* YOs2Si2 (I4/mmm): DFT-r2SCAN 4d-projected local density of states at the Fermi level per eV per yttrium atom 0.58, 5d-projected local density of states at the Fermi level per eV per osmium atom 0.70, 3p-projected local density of states at the Fermi level per eV per silicon atom 0.15